Computed values

- CoAl (cobalt aluminide) (C2/m, monoclinic), under biaxial strain of -1% in the (010) plane: PBE net magnetization 0.15 μ_B/atom
- MgInAlO<sub>4</sub> (Imma, orthorhombic), -1% strain applied along the [001] axis: PBEsol maximum distance from Al to its first-shell neighbors 1.995 angstrom, mean transverse strain ε<sub>trans</sub> 0.386 %
- cubic CsO<sub>4</sub>Cl: revPBE calculated E<sub>g</sub>^dir 5.253 eV
- W4S5Se3 (Pm), Pm order with 35% unlike pairs: MACE-MPA-0+D3(BJ) (machine-learned potential) ΔH<sub>f</sub> -0.80 eV per atom
- YAl<sub>3</sub>In<sub>2</sub>N<sub>6</sub> (P3m1, trigonal): PET-MAD-S 1.6 (machine-learned potential) bulk modulus B<sub>0</sub> 211 GPa
- InGa<sub>3</sub>Al<sub>2</sub>P<sub>2</sub>As<sub>4</sub> (P1, triclinic): PBE calculated electronic band gap 0.99 eV
- fluorite-type cobalt disilicide (Fm-3m, cubic), +2.4% strain applied along the [111] axis: PBEsol (remark: without LO-TO splitting) highest Γ-point phonon frequency 343 cm-1
- InAlSb<sub>2</sub> (F-43m, cubic): PET-OMat-S (machine-learned potential) cell volume per atom 33.3 A^3/atom
- HfTaNb<sub>2</sub>N<sub>4</sub> (P2/m, monoclinic), under 2.5 GPa: PBEsol DOS near E<sub>F</sub> (about ±0.2 eV) 0.378 states/eV per atom
- TaNb<sub>7</sub>P<sub>8</sub> (Fmm2, orthorhombic): MACE-MPA-0 (machine-learned potential) lowest zone-centre optic mode frequency (negative when imaginary) 90.81 cm-1
- Ti<sub>3</sub>VO<sub>8</sub> (C2/m, monoclinic): r2SCAN maximum local spin moment 0.931 μB
- Zn<sub>3</sub>P<sub>2</sub> (zinc phosphide) (Pn-3m, cubic): revTPSS (remark: doubtful: it includes the strain energy of another functional's geometry) ΔH<sub>f</sub> 0.06 eV per atom; vs observed: Zn3P2 (P42/nmc): formation enthalpy -159.1 kJ/mol (298 K)